revTPSS predicts that the lithium strontium zinc fluoride LiSrZnF6 (P312) (remark: doubtful: it includes the strain energy of another functional's geometry) has a ΔE_f of -2.66 eV atom⁻¹. r²SCAN predicts that Ti2ZnSn (P4/mmm) has a ΔE_f of -0.19 eV atom⁻¹. PBEsol predicts that CuAuZnSiSe4 (I-4) has a ΔE_f of -0.29 eV atom⁻¹. LDA gives the yttrium scandium aluminum nitride YScAl2N4 (C2/m) (remark: doubtful: it includes the strain energy of another functional's geometry) a ΔE_f of -1.71 eV atom⁻¹. LAK gives the yttrium zirconium nitride YZr3N4 (Pm-3m) a ΔE_f of -1.81 eV atom⁻¹. r2SCAN+rVV10 predicts that GeBiSe3 (P-31m) (remark: doubtful: it includes the strain energy of another functional's geometry) has a ΔE_f of -0.38 eV atom⁻¹. HSE06 gives the manganese nickel palladium oxide MnNiPdO6 (P312) (remark: doubtful: it includes the strain energy of another functional's geometry) a ΔE_f of -0.80 eV atom⁻¹. PBEsol gives ordered W0.5Mo0.5Ge2 (Cmmm) a ΔE_f of -0.14 eV atom⁻¹. LDA predicts that AsPTe3 (Cm) (remark: doubtful: it includes the strain energy of another functional's geometry) has a ΔE_f of 0.07 eV atom⁻¹. r²SCAN predicts that the francium cesium copper bromide FrCs3CuBr3 (Amm2) has a ΔE_f of -1.42 eV atom⁻¹. r²SCAN predicts that ordered Na0.5Cs0.5LaTe2 (P2/m) has a ΔE_f of -1.67 eV atom⁻¹. OFR2 predicts that the strontium ruthenium silicide SrRuSi3 (I4mm) has a ΔE_f of -0.44 eV atom⁻¹.